{"compound": "GaTi4N2S", "space_group": "P-6m2", "method": "DFT-r2SCAN", "nearest neighbours (Ti–N) [Å]": 2.08, "nearest neighbours (Ti–S) [Å]": 2.46, "nearest neighbours (Ga–Ti) [Å]": 2.79}
{"compound": "Cu5Cr2O10", "space_group": "P-1", "method": "r²SCAN+U", "site moments (Cr) [μB]": -0.37}
{"compound": "Y2AuIn", "space_group": "P4/mmm", "method": "DFT-r2SCAN", "states at the Fermi level per eV per atom of its element (Y 4d)": 0.80, "states at the Fermi level per eV per atom of its element (Au 5d)": 0.082, "states at the Fermi level per eV per atom of its element (In 5s)": 0.036, "states at the Fermi level per eV per atom of its element (In 5p)": 0.31}
{"compound": "Sr4LaTi5O15", "space_group": "C2/m", "method": "r²SCAN+U", "magnetisation [T]": 0.036, "spin polarisation at Fermi level [%]": 57}
{"compound": "Ba2FeScO5", "space_group": "Cmc2_1", "method": "r²SCAN+U", "hole mass (along a) [m_e]": 8.3, "hole mass (along b) [m_e]": 46}
{"compound": "BiScO4", "space_group": "P2/c", "method": "DFT-r2SCAN", "electrons per atom (filled shells, Bi 6s)": 1.0, "band centre from the valence band top (filled shells, Bi 6s) [eV]": -8.59, "electrons per atom (filled shells, Bi 6p)": 1.1, "band centre from the valence band top (filled shells, Bi 6p) [eV]": -3.89, "electrons per atom (filled shells, Sc 3d)": 1.1, "band centre from the valence band top (filled shells, Sc 3d) [eV]": -2.33}
{"compound": "RbErGeBr6", "space_group": "P312", "method": "r²SCAN+rVV10", "electron mass (in the ab plane) [m_e]": 1.3, "electron mass (along c) [m_e]": 1.4}
{"compound": "In2GaF8", "space_group": "C2/m", "method": "DFT-r2SCAN", "colour CIELAB (L*)": 41, "colour CIELAB (a*)": 37, "colour CIELAB (b*)": 45, "colour CIELAB (C*)": 58}